Calculations on the (0001) surface of AsTe2 in P-3m1 (10.9 Å film) with r2SCAN meta-GGA yield a WF of 5.3 eV.
With r2SCAN+rVV10, we obtain for ordered NbWS₂.₅Se₁.₅ in P1 a D(E) averaged from about 0.4 eV below to about 0.4 eV above EF of 0.361 states/eV per atom.
Calculations on Zr substituting for Ti (site 2 of 2) in β-bismuth tetratitanate (1 in 8) with r2SCAN meta-GGA (remark: doubtful: it includes the strain energy of another functional's geometry) yield a substitution energy of -0.7 eV.
Calculations on neutral He at an interstitial site in potassium copper phosphide K₃Cu₃P₂ in R-3m (32-atom cell) with r2SCAN meta-GGA yield a maximum atomic displacement in the host lattice of 0.603 Å.
Calculations on Ba2AuCu in Amm2 with PET-OMat-S (machine-learned potential) yield a compression modulus of 23 GPa.
Calculations on ordered In₀.₄Al₀.₆P₀.₂As₀.₈ in I-4m2 with HSE06 hybrid DFT yield a calculated widest band gap in the vicinity of the Fermi level of 1.760 eV and a calculated ε(lowest unoccupied) − ε(highest occupied) of 1.760 eV.
Calculations on S substituting for Cl (6-fold site) in rubidium chloride RbCl₂ in I4/mmm (1 in 20) with DFT (PBEsol) yield a substitution energy of 2.5 eV.
With optB86b-vdW, we obtain for the (100) surface plane of Y-Ti-Ir-Al compound YTiIr₂Al in I-4m2 (8.0 Å film) a WF of 4.0 eV.